Computed values

At the PBEsol level, V_Os-V_Si divacancy in OsSi in Pm-3m, #221 (remark: the same calculation in r2SCAN missed its lab check on diffusion in compounds) shows an effective energy of formation of the defect at 300 °C, stoichiometric crystal of 2.52 eV.

According to RPBE, V_Al at the Sc-terminated (111) surface of CsCl-type ScAl (bulk-terminated, minimum-surface-energy termination) (remark: not checked against measurements; this ideal face wouldn't be stable in equilibrium) has an effective energy of formation at 300 °C with respect to the bulk stoichiometric crystal of 1.03 eV.

At the RPBE level, interstitial Al (Al_i) in MoAl5 in R-3c, #167 (remark: not checked against measurements) shows an effective energy of formation of the defect at 300 °C, stoichiometric crystal of 4.28 eV.

At the PBEsol level, the Ti adatom on Al/Ti-terminated L10 TiAl(110) (unreconstructed surface) (remark: not checked against measurements; its lowest form is Ti on Al's site plus Al adatom; uses lower magnetic states in which it wasn't relaxed) shows an effective energy of formation at 300 °C with respect to the bulk stoichiometric crystal of 1.59 eV.

According to r2SCAN, the Si adatom on the Si/Ta-terminated (101) surface of CuAl2-type Ta2Si (bulk-terminated, minimum-surface-energy termination) (remark: not checked against measurements; this ideal face wouldn't be stable in equilibrium) has an effective energy of formation at 300 °C with respect to the bulk stoichiometric crystal of -1.48 eV.

According to PBEsol, the aluminum vacancy on the aluminum-terminated (110) face of CuAl (C2/m) (ideally cut from the bulk at the most stable terminating plane, unit-cell β of 125°) (remark: not checked against measurements; a lower form of the defect may exist; this ideal face wouldn't be stable in equilibrium) has an effective energy of formation at 300 °C with respect to the bulk stoichiometric crystal of 0.23 eV.

At the PBEsol level, the La monovacancy on C15 Al2La(111) with La termination (unreconstructed surface) (remark: not checked against measurements; another, rearranged cut of this plane is lower; this ideal face wouldn't be stable in equilibrium) shows an effective energy of formation at 300 °C with respect to the bulk stoichiometric crystal of 0.16 eV.

At the PBEsol level, the Si vacancy on Si-terminated FeB-type HfSi(100) (ideal cut, lowest-energy termination) (remark: not checked against measurements; its lowest form is 2 × Si vacancy plus Si adatom; this ideal face wouldn't be stable in equilibrium) shows an effective energy of formation at 300 °C with respect to the bulk stoichiometric crystal of 0.12 eV.

At the PBEsol level, the Cu vacancy on Al-terminated D513 Cu2Al3(0001) (lowest-energy displacement pattern found for the top atoms in the termination's own unit cell) (remark: not checked against measurements; its lowest form is Al vacancy plus Al on Cu's site; this form of the face wouldn't be stable in equilibrium) shows an effective energy of formation at 300 °C with respect to the bulk stoichiometric crystal of 0.73 eV.

At the r2SCAN level, a missing Al atom (v_Al) in ZrAl3 in Pm-3m, #221 (remark: this method missed its lab check on diffusion in compounds) shows an effective energy of formation of the defect at 300 °C, stoichiometric crystal of 0.66 eV.

According to RPBE, an adsorbed Si atom on Y-terminated YSi(010) (CrB type) (bulk-terminated, minimum-surface-energy termination) (remark: not checked against measurements; this ideal face wouldn't be stable in equilibrium) has an effective energy of formation at 300 °C with respect to the bulk stoichiometric crystal of -0.41 eV.

According to PBEsol, a missing Rh atom (v_Rh) in RhSi in P213, #198 (remark: the same calculation in r2SCAN missed its lab check on diffusion in compounds) has an effective energy of formation of the defect at 300 °C, stoichiometric crystal of 1.32 eV.

According to PBEsol, interstitial Al (Al_i) in CaAl4 in I4/mmm, #139 (remark: not checked against measurements) has an effective energy of formation of the defect at 300 °C, stoichiometric crystal of 1.65 eV.

According to PBEsol, the Nb adatom on Al-terminated D022 Al3Nb(001) (ideal cut, lowest-energy termination) (remark: not checked against measurements; its lowest form is Nb on Al's site plus Al adatom; this ideal face wouldn't be stable in equilibrium) has an effective energy of formation at 300 °C with respect to the bulk stoichiometric crystal of 1.23 eV.

According to PBEsol, a missing Y atom (v_Y) in YAl3 in P63/mmc, #194 (remark: the same calculation in r2SCAN missed its lab check on diffusion in compounds) has an effective energy of formation of the defect at 300 °C, stoichiometric crystal of 1.90 eV.

At the PBEsol level, Zr vacancy in Zr2Si in I4/mcm (remark: the same calculation in r2SCAN missed its lab check on diffusion in compounds) shows an effective energy of formation of the defect at 300 °C, stoichiometric crystal of 3.88 eV.

At the PBEsol level, a missing Cu atom (v_Cu) in Al2Cu in I4/mcm, #140 (remark: the same calculation in r2SCAN missed its lab check on diffusion in compounds) shows an effective energy of formation of the defect at 300 °C, stoichiometric crystal of 0.84 eV.

At the r2SCAN level, an adsorbed Hf atom on the mixed Hf–Si termination of C49-type HfSi2(001) (unreconstructed surface) (remark: not checked against measurements; its lowest form is Hf on Si's site plus Si adatom; uses lower magnetic states in which it wasn't relaxed; this ideal face wouldn't be stable in equilibrium) shows an effective energy of formation at 300 °C with respect to the bulk stoichiometric crystal of 2.25 eV.

According to PBEsol, interstitial Al in PtAl in P213 (remark: not checked against measurements; its lowest form is Al on Pt's site plus Pt interstitial) has an effective energy of formation of the defect at 300 °C, stoichiometric crystal of 4.66 eV and an E_bind (positive = bound) for Al on Pt's site and Pt interstitial of 1.78 eV.

At the PBEsol level, the Ti vacancy on Al-terminated D022 Al3Ti(110) (bulk-terminated, minimum-surface-energy termination) (remark: not checked against measurements; its lowest form is Al vacancy plus Al on Ti's site) shows an effective energy of formation at 300 °C with respect to the bulk stoichiometric crystal of 1.59 eV.

At the r2SCAN level, interstitial Hf (Hf_i) in AlHf in Cmcm, #63 (remark: not checked against measurements; its lowest form is Hf on Al's site plus Al interstitial) shows an effective energy of formation of the defect at 300 °C, stoichiometric crystal of 4.06 eV and an E_bind (positive = bound) for Hf on Al's site and Al interstitial of 0.57 eV.

At the r2SCAN level, the Al adatom on Al/Zr-terminated CrB-type ZrAl(001) (ideal cut) (remark: not checked against measurements; may include the magnetism of the slab's underside; uses lower magnetic states in which it wasn't relaxed; this ideal face wouldn't be stable in equilibrium) shows an effective energy of formation at 300 °C with respect to the bulk stoichiometric crystal of -0.24 eV.

According to r2SCAN, interstitial Al (Al_i) in TiAl2 in Cmmm, #65 (with lattice parameters ordered a < b) (remark: not checked against measurements) has an effective energy of formation of the defect at 300 °C, stoichiometric crystal of 3.86 eV.

At the RPBE level, interstitial Mo (Mo_i) in AlMo3 in Pm-3n, #223 (remark: not checked against measurements) shows an effective energy of formation of the defect at 300 °C, stoichiometric crystal of 7.11 eV.

At the r2SCAN level, interstitial Ni (Ni_i) in Al3Ni5 in Cmmm, #65 (with lattice parameters ordered a < b) (remark: not checked against measurements) shows an effective energy of formation of the defect at 300 °C, stoichiometric crystal of 3.80 eV.

According to RPBE, a missing Al atom (v_Al) in AlCu3 in Pmmn, #59 (with lattice parameters ordered a < b) (remark: the same calculation in r2SCAN missed its lab check on diffusion in compounds; its lowest form is Cu vacancy plus Cu on Al's site) has an effective energy of formation of the defect at 300 °C, stoichiometric crystal of 1.19 eV.

At the PBEsol level, interstitial Al (Al_i) in LuAl3 in Pm-3m, #221 (remark: not checked against measurements) shows an effective energy of formation of the defect at 300 °C, stoichiometric crystal of 2.12 eV.

At the RPBE level, V_Al on the Al-terminated (100) surface of CsCl-type OsAl (bulk-terminated, minimum-surface-energy termination) (remark: not checked against measurements; uses lower magnetic states in which it wasn't relaxed) shows an effective energy of formation at 300 °C with respect to the bulk stoichiometric crystal of 1.00 eV.

At the PBEsol level, the Mo adatom on Si-terminated A15 Mo3Si(111) (bulk-terminated, minimum-surface-energy termination) (remark: not checked against measurements; its lowest form is Mo on Si's site plus Si adatom; this ideal face wouldn't be stable in equilibrium) shows an effective energy of formation at 300 °C with respect to the bulk stoichiometric crystal of 0.54 eV.

At the RPBE level, V_Sc-V_Si divacancy in ScSi in Cmcm, #63 (remark: the same calculation in r2SCAN missed its lab check on diffusion in compounds) shows an effective energy of formation of the defect at 300 °C, stoichiometric crystal of 3.11 eV.

At the RPBE level, the Si vacancy on Si/Zr-terminated CrB-type ZrSi(001) (ideal cut) (remark: not checked against measurements; may depend on the cell's size; this ideal face wouldn't be stable in equilibrium) shows an effective energy of formation at 300 °C with respect to the bulk stoichiometric crystal of 1.62 eV.

At the RPBE level, the Ru vacancy on Al/Ru-terminated Os2Al3-type Ru2Al3(110) (ideal cut) (remark: not checked against measurements; this ideal face wouldn't be stable in equilibrium; uses lower magnetic states in which it wasn't relaxed) shows an effective energy of formation at 300 °C with respect to the bulk stoichiometric crystal of 0.48 eV.